Computed values

According to r2SCAN, Y2Al3 in Immm has an interband imaginary permittivity ε″ at 0.5 eV of 38, an interband imaginary permittivity ε″ at 0.75 eV of 21, an interband imaginary permittivity ε″ at 1 eV of 23, an interband imaginary permittivity ε″ at 1.25 eV of 23, an interband imaginary permittivity ε″ at 1.5 eV of 20 and an interband imaginary permittivity ε″ at 2 eV of 20.

According to r2SCAN, SrZn₂In₅ in No. 71 has a formation energy per atom of -0.20 eV per atom.

According to r²SCAN+U, AgCuVO₄ in No. 82 has a Bader volume averaged over Ag sites of 19.1 Å^3, a Bader volume averaged over Cu sites of 10.9 Å^3, a Bader volume averaged over V sites of 7.2 Å^3 and a Bader volume averaged over O sites of 14.7 Å^3.

At the r2SCAN level, Ba₃Cu₂Sn₄ in No. 12 shows an interband imaginary permittivity ε″ at 3 eV of 11 and an interband imaginary permittivity ε″ at 5 eV of 6.6.